Calculated properties

Formula	Symmetry	System	Functional	Result
SiC (silicon carbide)	F-43m	Ta substituting for Si at the Si core of a 90° Shockley partial, Burgers vector 1/6⟨112⟩, line along ⟨110⟩, glide plane (111), core structure: glide set, with the double-period reconstruction, one defect per 12.3 Å of line	DFT (r2SCAN)	d<sub>NN</sub>(Ta) at the dislocation core, q = +1 2.02 Å; q_Löwdin(Ta) at the dislocation core, defect charge q = +1 1.27 e; separation between the most favourable binding site and the centre of the dislocation core in charge state +1 1.9 Å; excess Voronoi volume, in the undecorated dislocation core, of the lowest-energy site for defect charge +1 9.2 %
Fe (iron)	Im-3m	Ta_Fe at the 1/2⟨111⟩ edge dislocation, 1/2⟨111⟩(110) slip system, dislocation line along ⟨112⟩, one defect every 7.0 Å along the dislocation	RPBE	d<sub>NN</sub>(Ta) in the bulk 2.54 Å; Löwdin atomic charge on Ta (bulk) -0.19 e